mBEEF run on Ti3Se (Cmcm, No. 63) (remark: doubtful: it includes the strain energy of another functional's geometry) finished: formation energy per atom = -0.6 eV per atom
CAM-B3LYP run on CoMgNa2F6 (R3, No. 146) finished: isotropic shear modulus μ (Hill approximation) = 36.98 GPa, E_VRH = 96.28 GPa, C11 = 138.5 GPa, C12 = 64.36 GPa, C13 = 56.84 GPa, C33 = 104.5 GPa
r²SCAN run on InZnCa (Pnma, No. 62), indium-site gallium (Ga_In), substituted fraction x = 1/8 finished: unit-cell edge length a = 7.432 Å, cell parameter along the b axis = 4.654 Å, lattice constant c = 8.076 Å, average distance from the impurity site to the 10 nearest atoms = 3.034 Å, relative variation of the volume per atom = -1.505 %
GGA-PBEsol run on SnHfO4, (001) thin film, thickness t ≈ 10 Å (ordered-cell indices) finished: calculated band gap E_g = 2.3 eV
rMS-RPBEl run on Fe (Fm-3m), (111) surface, 7.9 Å film (remark: doubtful) finished: surface energy γ = 2.4 J m-2; vs observed: Fe (phase not stated): mean surface energy 1.95 J/m² (crystal-vapour)
r²SCAN run on ZnCdSSe (P3m1, No. 156), sulfur-site chlorine (Cl_S) (next to 4 Cd), dopant: Cl, 6.25% finished: unit-cell edge length a = 4.069 Å, lattice constant c = 27.04 Å, average distance from the impurity site to the 4 nearest atoms = 2.738 Å, relative variation of the volume per atom = 0.968 %
HLE17 run on HfS2 (Fd-3m), (001) surface, 7.7 Å film finished: calculated min. direct gap = 1.132 eV
GGA-PBEsol run on Sc6SbSe5 (C2/m, No. 12) finished: Debye temperature (elastic) = 349.3 K
GGA-PBEsol run on Al4PAsSb2 (Cm) (remark: without LO-TO splitting) finished: ω_max(Γ) = 404 1/cm
MACE-MPA-0+D3(BJ) (machine-learned potential) run on SnBi2PbO6 (R3) finished: cell volume per atom = 16 Å³ per atom
HSE06+D3 run on SiSe2 (P-4m2, No. 115), 2D sheet, 2L finished: calculated min. direct gap = 2.305 eV, direction-averaged hole mass m_h (harmonic mean) = 0.502 m_0
GGA-PBEsol run on alpha-GeTe, germanium-site magnesium (Mg_Ge), substituted fraction x = 1/16 finished: substitution energy = -1.3 eV